FeB-type TiSi (No. 62), +1.5% uniaxial strain along [010] by GGA-PBE → longest Ti bond length in the first coordination shell 2.756 Å, mean lateral strain ε_lat -0.421 %
Ba2TiSnO6 (Pmm2), +0.8% uniaxial strain along [001] by r²SCAN → longest Ti bond length in the first coordination shell 2.037 Å, mean lateral strain ε_lat -0.177 %
TiVGe₄ (No. 22), +0.8% uniaxial strain along [100] by GGA-PBE → longest Ti bond length in the first coordination shell 2.892 Å, mean lateral strain ε_lat -0.139 %
TiNbVN₃ (No. 44), +4.5% biaxial strain in the (100) plane by DFT-LDA → longest Ti bond length in the first coordination shell 2.202 Å, strain along the (100) plane normal -2.948 %
HfW₂TiSi₄ (No. 6), +1% biaxial strain in the (001) plane by GGA-PBEsol → longest Ti bond length in the first coordination shell 2.710 Å, strain along the (001) plane normal -0.900 %
Zr₃TiN₂ (No. 6), -2.4% biaxial strain in the (010) plane by GGA-PBEsol → longest Ti bond length in the first coordination shell 2.104 Å, strain along the (010) plane normal 1.482 %
TiPdSi2 (Pmn21) by GGA-PBE → longest Ti bond length in the first coordination shell 3.354 Å
C49 TiSi2 (Cmcm) by GGA-PBE → longest Ti bond length in the first coordination shell 2.825 Å
TiNbN₂ (No. 12), +0.8% uniaxial strain along [100] by DFT-LDA → longest Ti bond length in the first coordination shell 2.142 Å, mean lateral strain ε_lat -0.231 %
TiO₂-II (No. 60), -1.2% biaxial strain in the (010) plane by GGA-PBEsol → longest Ti bond length in the first coordination shell 2.088 Å, strain along the (010) plane normal 1.279 %
Zr4Ti3N7 (C2/m), +2% biaxial strain in the (001) plane by GGA-PBEsol → longest Ti bond length in the first coordination shell 2.263 Å, strain along the (001) plane normal -1.390 %
Ba2SrTi3O9 (Cmmm), at 20 GPa by GGA-PBEsol → longest Ti bond length in the first coordination shell 1.936 Å, ΔV/V_0 -8.601 %